{"formula": "pristine wurtzite ZnO(10-10)", "case": "C atom (in C4H12HfN2; bonded to 3 H and N; C-N 1.47 Å; one of 3 alike) of the adsorbed product of the step Hf(NMe2)3* → Hf(NMe2)2* + NMe2* (earlier: Hf(NMe2)4 dissociates at its bond to NMe2), surface coverage 0.75 nm⁻²", "xc": "r²SCAN ΔSCF on r²SCAN+rVV10 geometries", "remark": "its lab check passed, but had no case like this; the product may have lower forms", "C 1s XPS peak position on a binding-energy scale zeroed at the adsorbate-free surface's vacuum level and calibrated with one measured line [eV]": 290.66}
{"formula": "MoH(CO)3⁻(g) → MoH(CO)2⁻(g) + CO(g)", "xc": "ωB97M-V//ωB97X-D3(BJ)", "remark": "not checked against measurements; unsure, as CCSD(T) disagrees; a ground state's spin is unsure", "ΔE of dissociation at 0 K [eV]": 2.62}
{"formula": "Ni13In9", "sg": "C2/m", "case": "relaxed using the r2SCAN functional, b the shortest axis and a the longest", "xc": "LAK", "product of bulk resistivity and electron mean free path ρ_0λ (constant λ, conductivity averaged over directions) [×10⁻¹⁶ Ω m²]": 18.0}
{"formula": "5-cation-layer free-standing R3 HfO2(111) slab", "case": "indexed on a 5.1 × 5.1 × 5.1 Å cell, with 4 H2O taken up on each face per 44 Å² cell, faces named by its polarization as cut", "xc": "r²SCAN+rVV10", "remark": "not checked against measurements; the lowest empty level may be a vacuum state; the film left that phase as it relaxed, and what it became depends on the search; some molecules are loosely bound and turn easily; sensitive to the arrangement of H; the k-mesh can miss a band edge", "electron affinity (EA) on the face with positive polarisation charge [eV]": 1.97, "electron affinity (negative polarization face) [eV]": 0.50, "theoretical bandgap (counting any surface states) [eV]": 5.0}
{"formula": "amorphous Al2O3 with 7.2 OH/nm²", "case": "reaction C4H12NSi* + H2O → C4H13NOSi + H* at a full inhibitor layer of bis(dimethylamino)dimethylsilane (bound by SiMe2(NMe2)2 + H* → SiC4H12N* + C2H7N; 1.8 per nm²), lateral cell area: 1.11 nm²", "xc": "ωB97M-V//r²SCAN+rVV10", "remark": "r2SCAN+rVV10 missed its lab check on layers' densities and losses; a higher saddle may lie on the way; one patch of a glass that a learned potential made; the slab has a lower form", "ΔE‡ (from the adsorbed state) [eV]": 1.96, "transition-state energy relative to the separated reactants [eV]": 1.10}
{"formula": "aqueous Nb–N bond cleavage by H2O in NbO(OH)2-NHNbO(OH)2 (oxidized Nb nitride surface cluster)", "case": "hydrolyzed in pure water, 3 more waters included explicitly", "xc": "r²SCAN-D4/SMD//B3LYP-D4", "remark": "this method missed its lab check; includes the metal's uptake of water; the metal may hold too few waters; forms with a further bridge, which can be much lower, were left out", "G_rel of the reactant complex (RC) at 25 °C, with the infinitely separated reactants set to zero [kJ/mol]": -61.3, "Gibbs energy of the activated complex for niobium–nitrogen bond rupture minus that of the isolated reactants at 25 °C [kJ/mol]": -36.3, "ΔG of the product complex vs. separated reactants (25 °C) [kJ/mol]": -110.0}
{"formula": "elementary step *Mo(N(CH3)2)4 → *Mo(N(CH3)2)3 + *N(CH3)2 over the Si-terminated Mo3Si (110) facet", "xc": "RPBE//rev-vdW-DF2", "remark": "no saddle was found on the path", "highest energy on the proposed pathway, relative to the vapour-phase reactant [eV]": 0.44}
{"formula": "native oxide of tungsten, modeled as amorphous WO3 with 4.1 OH per nm²", "case": "reaction O-H* + MoCl5 → O-MoCl4* + HCl at a full inhibitor layer of (dimethylamino)trimethylsilane (bound by SiMe3(NMe2) + H* → SiC3H9* + C2H7N; 2.7 per nm²), less one molecule per cell,, A = 1.46 nm², P = 10 Pa", "xc": "transition-state theory on rev-vdW-DF2//r²SCAN+rVV10", "remark": "not checked against measurements; a product has no bond to the surface, and might desorb; a surface atom is drawn up, over an unknown barrier; may be too low, as electrons probably enter the slab's coarsely sampled conduction band; one patch of a glass that a learned potential made; with estimated vibrations", "Arrhenius activation energy for desorption of the gaseous product at 400 °C [eV]": 0.21, "log10[k_des(product) (s⁻¹)] at 400 °C": 13.1}
{"formula": "reaction SiCH3* → CH3* + Si* on Si-terminated TiSi(210) (axes b < c < a)", "xc": "RPBE//rev-vdW-DF2", "remark": "not checked against measurements", "reaction energy at infinite separation of the adsorbed species [eV]": 0.36}
{"formula": "zincblende Si0.5Ge0.5", "sg": "F-43m", "case": "Ge self-interstitial (Ge_i), an ordered alloy, charge +2, atom: Si with 5 Ge at 2.40 to 2.53 Å, 2.5 Å from the defect", "xc": "HSE06 ΔSCF on r²SCAN geometries", "remark": "such values missed their lab check; one k-point can split like atoms by about 0.3 eV; the frozen core may make Si's shifts 10 to 20% too large", "Si 2p core-electron binding energy shift (ΔCEBE) relative to the pristine lattice [eV]": 0.84}
{"formula": "N on O's site in amorphous In-Ga oxide (In:Ga = 1:1)", "case": "at an O site originally bonded to Ga at 1.82 Å, Ga at 2.01 Å, In at 2.16 Å, In at 2.20 Å, Fermi level at the conduction band minimum, against ½N2 and ½O2", "xc": "DD-PBE0", "remark": "a learned potential made the glass; not checked against measurements, and a related check on crystals missed; one site in one model", "E_form, charge state +1 [eV]": 4.80}
{"formula": "the reaction CH3CHCH2* → CH3CHCH* + H* on Al-terminated Al3Ti(110)", "xc": "harmonic transition-state theory on r²SCAN+rVV10//rev-vdW-DF2", "remark": "the same calculation in rev-vdW-DF2 missed its lab check on barriers", "log10 k_f(200 °C) in s⁻¹": 5.5, "log10 k_f(300 °C) in s⁻¹": 6.9, "log10 k_f(400 °C) in s⁻¹": 7.9, "log10 of the reverse rate constant in s⁻¹ at 300 °C, per site at unit coverages": 5.6, "log10 of the reactive sticking probability at 300 °C": -7.1}
{"formula": "the gas-phase dissociation SiH(NH2)⁺ → Si(NH2) + H⁺", "xc": "ωB97M-V//ωB97X-D3(BJ)", "remark": "not checked against measurements", "ΔE of dissociation at 0 K [eV]": 8.22}
{"formula": "a-SiO2 with a low mass density", "case": "one Kr atom, in the ring of 10 Si and 10 O forming one cell's limiting constriction, whose centre lies 2.87 Å from the nearest atom of the undistorted network, shortest contact 3.01 Å for Kr···O", "xc": "r²SCAN+rVV10", "remark": "the glass is a bond-switching model", "jump length across the barrier [Å]": 6.0, "Δr_max of the glass atoms (initial to final state of the jump) [Å]": 0.1, "energy barrier for that single jump from its higher-energy side at coarser settings [eV]": 0.26, "ΔE‡ for that one hop from the deeper to the shallower site (coarser settings) [eV]": 0.31}
{"formula": "β-Si3N4(0001) (6.0 NH2/nm², 6.0 NH/nm²)", "case": "Al atom (bonded to 2 C and Cl, and to N of the surface) of intact adsorbed AlMe2Cl, surface coverage 0.67 nm⁻²", "xc": "r²SCAN ΔSCF on r²SCAN+rVV10 geometries", "remark": "not checked against measurements", "shift in Al 2p3/2 binding energy from that of Al bonded to 2 C and Cl in gas-phase dimethylaluminum chloride (DMAC) [eV]": -3.42, "initial-state part of the Al 2p3/2 shift (relative to Al bonded to 2 C and Cl in gaseous AlMe2Cl) [eV]": -2.22, "final-state (screening) part of the Al 2p3/2 shift (relative to Al bonded to 2 C and Cl in gaseous AlMe2Cl) [eV]": -1.20}
{"formula": "amorphous In-Zn oxide (In:Zn = 1:3)", "case": "Zn atom (bonded to 4 O; 2.51 Å from the defect) at interstitial H (charge +1; as a hydroxyl; nearest metals Zn at 2.4 Å, Zn at 2.5 Å, Zn at 2.5 Å, Zn at 2.5 Å and In at 2.6 Å)", "xc": "r2SCAN", "remark": "not checked against measurements; a learned potential made the glass; without the cell's charged background, about 0.2 eV higher per unit of positive charge; with the core hole its sign may differ", "Zn 1s binding energy shift without final-state effects, relative to the Zn average in the defect-free film [eV]": 0.20, "defect-induced initial-state shift in the Zn 1s binding energy of the same atom [eV]": 0.12}
{"formula": "the transition state in the aqueous cleavage of the In-O bond of In(OH)F(H2O)-OIn(OH)2(H2O) (a cluster model of In2O3) by water", "case": "3 further explicit waters, in pure water, hydrolysis; at this point: In-O breaks", "xc": "B3LYP-D4/C-PCM", "In(central)–O(leaving) bond length [Å]": 2.945, "magnitude of the unstable-mode frequency [cm^-1]": 122}
{"formula": "gas-phase dissociative electron attachment e⁻ + n-C4H10 → nPr⁻ + CH3", "case": "parent molecule: butane", "xc": "B2GP-PLYP-D3(BJ)//ωB97X-D3(BJ)", "remark": "not checked against measurements", "0 K thermochemical threshold energy [eV]": 3.79}
{"formula": "the aqueous equilibrium [Cd(H2O)7]²⁺ + C2H6O7P2²⁻ ⇌ [Cd(C2H6O7P2)(H2O)4] + 3 H2O", "case": "ligand, in any protonation state: 1-hydroxyethane-1,1-diphosphonate", "xc": "r²SCAN-D4/SMD//B3LYP-D4 with no outer waters", "remark": "the same calculation in ωB97M-V/SMD missed its lab check; the method's mean absolute error on like measurements is 8.8 log units", "log K for binding at 25 °C": 14.4}
{"formula": "single Ag adatom on freestanding single-layer h-BN with an B-centred tetravacancy (central B and its three neighbours removed)", "xc": "RPBE on r²SCAN+rVV10 geometries", "remark": "not checked against measurements; leaving the opening costs more", "permeation barrier across the sheet, referenced to the landing site [eV]": 0.25}
{"formula": "CaBe2Ge2-type YIr2Si2", "case": "crystal structure from r2SCAN", "xc": "r²SCAN + Boltzmann transport with a constant mean free path", "remark": "this method missed its lab check; so anisotropic that a polycrystal's value can lie far from the mean", "295 K Hall concentration (unsigned, from the mean Hall coefficient) [×10²² cm⁻³]": 2.22, "ratio of Hall mobility to mean free path (in nm) at 295 K [cm²/Vs]": 1.80}
{"formula": "melt-quenched amorphous InGaZnO4 (quench rate 3 K/ps)", "case": "O atom (bonded to 1 Ga and 2 Zn; 3.42 Å from the defect) at interstitial H (charge +1; as a hydroxyl; nearest metals Zn at 2.3 Å, Ga at 2.4 Å, In at 2.5 Å, In at 2.8 Å and Zn at 3.0 Å)", "xc": "r2SCAN", "remark": "such values missed their lab check; a learned potential made the glass; includes a lasting rearrangement of the glass", "¹⁷O quadrupolar coupling constant C_Q [MHz]": 3.35, "electric-field-gradient (EFG) asymmetry η": 0.41}
{"formula": "the gas-phase dissociative ionization e⁻ + VO(NH2)2 → VO(NH2) + NH2⁺ + 2 e⁻", "xc": "CCSD(T)//ωB97X-D3(BJ)", "remark": "not checked against measurements; some of this molecule's thresholds have a large triples correction", "0 K thermochemical threshold energy [eV]": 15.49}
{"formula": "the reaction HCHO* → HCO* + H* on Ir(111) precovered with 1.9 (MeCp) per nm²", "case": "1.61 nm² cell", "xc": "r²SCAN+rVV10//rev-vdW-DF2", "remark": "the same calculation in rev-vdW-DF2 missed its lab check on clean surfaces' barriers; the saddle is mainly another motion than the bond's breaking; the clean surface's cell may differ in width; the clean surface's value is doubtful", "E_TS(covered) − E_TS(clean), both relative to the gas phase [eV]": 0.03}
{"formula": "otherwise H-passivated Si(001)-(2×1) surface", "case": "band of the antisymmetric Si-H stretch of SiH3 bonded to Ge (2 modes per cell) at the reacting site after the step SiH4(g) → SiH3* + H* (at the two atoms of one dimer (bare Si and bare Ge)), lateral cell size 2.4 nm²", "xc": "r²SCAN+rVV10", "remark": "not checked against measurements; this method's intensities are noisy on Si and Ge, and weak ones by twofold or more; the product may have lower forms", "absolute IR intensity A per cell (E-field perpendicular to the surface) [km/mol]": 12}
{"formula": "gaseous MoF3", "case": "10 Pa in 100 Pa of N2", "xc": "unimolecular rate theory on ωB97M-V//PBE0-D3(BJ)", "remark": "this method missed its lab check on main-group rates", "log10 of the upper limit to the total single-step unimolecular decomposition rate in s⁻¹ at 100 °C": -59.2, "log10 of the upper limit to the total single-step unimolecular decomposition rate in s⁻¹ at 200 °C": -43.9, "log10 of the upper limit to the total single-step unimolecular decomposition rate in s⁻¹ at 300 °C": -34.0, "log10 of the upper limit to the total single-step unimolecular decomposition rate in s⁻¹ at 400 °C": -27.1}
{"formula": "process e⁻ + Sn(SH)2 → Sn(SH)⁻ + SH (DEA, gas phase)", "xc": "r²SCAN-D4//ωB97X-D3(BJ)", "remark": "not checked against measurements", "0 K thermochemical threshold energy [eV]": 1.84}
{"formula": "lanthanum-doped wurtzite Al0.67Sc0.33N (16.7% of cation sites)", "case": "(0001) film, equibiaxial strain +3%, one SQS realization, cell contents Al24Sc16La8N48", "xc": "LDA", "remark": "not checked against measurements", "a-axis lattice parameter [Å]": 3.493, "cell length c [Å]": 4.878}
{"formula": "O-transfer step from adsorbed CHCO to the Pt(111) surface, CHCO* → CHC* + O*", "xc": "RPBE//rev-vdW-DF2", "forward activation barrier from the adsorbed reactant [eV]": 3.20}
{"formula": "gas-phase Ir(CH2CHCH2)(CO)3···Al(CH3)3 adduct formed prior to ligand exchange to Ir(CH3)(CO)3 and Al(CH2CHCH2)(CH3)2", "case": "spin singlet", "xc": "ωB97X-D3(BJ)", "Ir–C distance (bond broken in the reaction) [Å]": 2.16, "Mayer bond order of the Ir–C bond broken in the reaction": 1.81, "Al–C distance (bond broken in the reaction) [Å]": 1.98, "Mayer bond order of the Al–C bond broken in the reaction": 1.08, "r(Ir–C) for the bond made in the reaction [Å]": 3.82, "MBO(Ir–C) for the bond formed during the reaction": 0.00}
{"formula": "3C-SiC", "sg": "F-43m", "case": "interstitial Na, charge +1, no free-carrier scattering, 1e20 defects/cm³", "xc": "r²SCAN + T-matrix and Boltzmann transport", "remark": "this method missed its lab check on dopants that give free carriers; the defect's scattering is probably a little low", "average rate of phonon scattering by defects at 2 THz [ns⁻¹]": 0.15, "average rate of phonon scattering by defects at 3 THz [ns⁻¹]": 0.91, "average rate of phonon scattering by defects at 4 THz [ns⁻¹]": 3.5, "average rate of phonon scattering by defects at 6 THz [ns⁻¹]": 30, "average rate of phonon scattering by defects at 8 THz [ns⁻¹]": 120, "average rate of phonon scattering by defects at 12 THz [ns⁻¹]": 210}
{"formula": "Si–Ge oxidation by H2O2(aq) in SiGe modeled as the SiH2F-GeH3 cluster", "case": "3 extra explicit H2O, [etchant] = 1 M, multistep oxidation pathway", "xc": "DLPNO-CCSD(T)/CBS//B3LYP-D4 plus ωB97M-V/SMD solvation", "remark": "this method missed its lab check; the change with temperature is unreliable; ωB97M-V's barriers for Ge and SiGe are far above those from measured etch rates", "log10 of the per-bond transition state theory rate in s⁻¹ at 80 °C in 1 M etchant": -1.2}